Calculated properties

Tl2PbTcBr8 (space group P2/m)
functional: r2SCAN+rVV10
nearest neighbours (Tc–Br): 2.49 Å
nearest neighbours (Pb–Br): 2.99 Å
nearest neighbours (Tl–Br): 3.11 Å

InFe4Hf5 (space group P4/mmm, tetragonal)
functional: r2SCAN
nearest neighbours (Hf–Fe): 2.68 Å
nearest neighbours (Hf–In): 3.11 Å

LaYAs2O8 (space group I-4, tetragonal)
functional: r2SCAN
nearest neighbours (As–O): 1.70 Å
nearest neighbours (Y–O): 2.38 Å
nearest neighbours (La–O): 2.47 Å

Ta2Mn2Mg2O9 (space group P-3c1, trigonal)
functional: r2SCAN+U
nearest neighbours (Ta–O): 1.90 Å
nearest neighbours (Mg–O): 2.06 Å
nearest neighbours (Mn–O): 2.13 Å

A-site-ordered spinel Cr4InLiS8
functional: r2SCAN
nearest neighbours (Cr–S): 2.38 Å
nearest neighbours (Li–S): 2.42 Å
nearest neighbours (In–S): 2.46 Å

GaCo5Mg2Si2 (space group P4/mbm, tetragonal)
functional: r2SCAN
nearest neighbours (Co–Si): 2.23 Å
nearest neighbours (Co–Ga): 2.47 Å
nearest neighbours (Mg–Si): 2.60 Å

Cu5Pt6As (space group Immm, orthorhombic)
functional: r2SCAN
nearest neighbours (Pt–Cu): 2.54 Å
nearest neighbours (Pt–As): 2.57 Å

TaC10N2H10Cl4 (space group C2/m, monoclinic)
functional: r2SCAN+rVV10
nearest neighbours (H–C): 1.08 Å
nearest neighbours (N–C): 1.35 Å
nearest neighbours (N–Ta): 2.20 Å
nearest neighbours (Ta–Cl): 2.37 Å

AuPdYSi2 (space group I-4m2, tetragonal)
functional: r2SCAN
nearest neighbours (Si–Si): 2.30 Å
nearest neighbours (Au–Si): 2.50 Å
nearest neighbours (Pd–Si): 2.50 Å
nearest neighbours (Y–Si): 3.16 Å

CrMo4W4 (space group Fmmm, orthorhombic)
functional: r2SCAN
nearest neighbours (Mo–Cr): 2.69 Å
nearest neighbours (W–W): 2.70 Å

Sn2TeS (space group Pmc21)
functional: r2SCAN+rVV10
nearest neighbours (Sn–S): 2.59 Å
nearest neighbours (Sn–Te): 2.94 Å

Ni2CoCa4C5 (space group C2/m, monoclinic)
functional: r2SCAN
nearest neighbours (C–C): 1.29 Å
nearest neighbours (Ni–C): 1.79 Å
nearest neighbours (Co–C): 1.88 Å
nearest neighbours (Ca–C): 2.55 Å